{"formula": "gaseous tetrafluoroethylene (C2F4)", "case": "C atom (bonded to 2 F and C; one of 2 alike), isolated-molecule calculation", "xc": "r2SCAN+rVV10", "interatomic distance between bonded C and F atoms [Å]": 1.32, "internuclear distance of the carbon-carbon bond [Å]": 1.32}
{"formula": "pristine iridium (111) substrate", "case": "C atom (bonded to 3 F, and to Ir of the surface) of intact adsorbed CF3, surface coverage 0.98 nm⁻²", "xc": "r2SCAN+rVV10", "interatomic distance between bonded C and F atoms [Å]": 1.36, "r(C_ads–Ir_surf) [Å]": 2.06, "height h above the top non-H atom of the adsorbate-free slab [Å]": 2.2}
{"formula": "bare CoSi2(111), ending in a Si-Co-Si trilayer", "case": "C atom (in CF2; bonded to 2 F, and to Si and Co of the surface) of reacted CF3 (split into CF2 (on Co and Si) and F (on Si)), coverage 0.91 per nm²", "xc": "r2SCAN+rVV10", "remark": "other products may be lower", "interatomic distance between bonded C and F atoms [Å]": 1.35, "r(C_ads–Si_surf) [Å]": 1.93, "r(C_ads–Co_surf) [Å]": 1.98, "height h above the top non-H atom of the adsorbate-free slab [Å]": 1.3}
{"formula": "dehydrated amorphous SiO2 with strained, exposed Si sites and 1.4 free OH/nm²", "case": "C atom (in C4F6; bonded to 2 F and C, and to O of the surface) of reacted hexafluorobutadiene (inserted into a surface Si-O bond), surface coverage 0.69 nm⁻²", "xc": "r2SCAN+rVV10", "remark": "one small patch, and a learned potential made the glass; the surface is metastable, as it has a lower form; other products may be lower", "interatomic distance between bonded C and F atoms [Å]": 1.36, "internuclear distance of the carbon-carbon bond [Å]": 1.55, "r(C_ads–O_surf) [Å]": 1.35, "height h above the top non-H atom of the adsorbate-free slab [Å]": -0.5}
{"formula": "bare NiSi (010) substrate (Pnma axes, b < a, c)", "case": "C atom (bonded to F, and to 2 Si and Ni of the surface) of intact adsorbed CF, surface coverage 0.89 nm⁻²", "xc": "r2SCAN+rVV10", "remark": "the thin slab distorts; the surface is metastable, as it has a lower form; a bond of the surface opens", "interatomic distance between bonded C and F atoms [Å]": 1.37, "shortest C(adsorbate)–Si(surface) bond length [Å]": 1.87, "distance from C to the farthest surface Si atom bonded to it [Å]": 1.90, "r(C_ads–Ni_surf) [Å]": 2.08, "height h above the top non-H atom of the adsorbate-free slab [Å]": 1.0}
{"formula": "pristine cobalt (0001) substrate", "case": "C atom (bonded to F and 2 C, and to 2 Co of the surface) of intact adsorbed hexafluorobutadiene, surface coverage 1.19 nm⁻²", "xc": "r2SCAN+rVV10", "interatomic distance between bonded C and F atoms [Å]": 1.40, "min. C-C bond distance [Å]": 1.43, "largest bonded C–C distance [Å]": 1.47, "shortest C(adsorbate)–Co(surface) bond length [Å]": 2.13, "distance from C to the farthest surface Co atom bonded to it [Å]": 2.30, "height h above the top non-H atom of the adsorbate-free slab [Å]": 2.0}
{"formula": "1 ML H(fcc)/Ru(0001)", "case": "C atom (in C4HF6; bonded to F and 2 C) of reacted hexafluorobutadiene (turned into C4HF6 (with H from the slab, on Ru)), surface coverage 0.99 nm⁻²", "xc": "r2SCAN+rVV10", "remark": "other products may be lower", "interatomic distance between bonded C and F atoms [Å]": 1.35, "min. C-C bond distance [Å]": 1.35, "largest bonded C–C distance [Å]": 1.46, "height h above the top non-H atom of the adsorbate-free slab [Å]": 2.8}
{"formula": "pristine p(2×2)-reconstructed Si(100) with buckled dimers", "case": "C atom (bonded to F and 2 C, and to Si of the surface; one of 2 alike) of intact adsorbed hexafluorobutadiene, surface coverage 0.85 nm⁻²", "xc": "r2SCAN+rVV10", "interatomic distance between bonded C and F atoms [Å]": 1.37, "min. C-C bond distance [Å]": 1.57, "largest bonded C–C distance [Å]": 1.62, "r(C_ads–Si_surf) [Å]": 2.02, "height h above the top non-H atom of the adsorbate-free slab [Å]": 1.3}
{"formula": "bare Rh(111)", "case": "C atom (bonded to 2 F, and to 2 Rh of the surface) of intact adsorbed CF2, coverage 1.01 per nm²", "xc": "r2SCAN+rVV10", "interatomic distance between bonded C and F atoms [Å]": 1.36, "r(C_ads–Rh_surf) [Å]": 2.01, "height h above the top non-H atom of the adsorbate-free slab [Å]": 1.6}
{"formula": "bare C54-TiSi2(001)", "case": "C atom (in C4F3; bonded to F and 2 C) of reacted hexafluorobutadiene (split into C4F3 (on Si and Ti) and 3 × F (on Ti)), coverage 0.64 per nm²", "xc": "r2SCAN+rVV10", "remark": "the thin slab distorts; the surface is metastable, as it has a lower form; other products may be lower", "interatomic distance between bonded C and F atoms [Å]": 1.33, "min. C-C bond distance [Å]": 1.37, "largest bonded C–C distance [Å]": 1.43, "height h above the top non-H atom of the adsorbate-free slab [Å]": 2.3}
{"formula": "H/Si0.5Ge0.5(100)-(2×1) with two H per dimer, one on each atom", "case": "C atom (in C4F6; bonded to 2 F and C, and to Si of the surface) of reacted hexafluorobutadiene (inserted into a surface Ge-Si bond), surface coverage 0.82 nm⁻²", "xc": "r2SCAN+rVV10", "remark": "one random arrangement of the alloy; other products may be lower", "interatomic distance between bonded C and F atoms [Å]": 1.38, "internuclear distance of the carbon-carbon bond [Å]": 1.48, "r(C_ads–Si_surf) [Å]": 1.95, "height h above the top non-H atom of the adsorbate-free slab [Å]": 1.6}
{"formula": "NiAl(110) (clean surface)", "case": "C atom (bonded to 2 F, and to Ni of the surface) of intact adsorbed CF2, surface coverage 1.08 nm⁻²", "xc": "r2SCAN+rVV10", "remark": "at best metastable, as a reacted form is lower", "interatomic distance between bonded C and F atoms [Å]": 1.32, "r(C_ads–Ni_surf) [Å]": 1.79, "height h above the top non-H atom of the adsorbate-free slab [Å]": 1.9}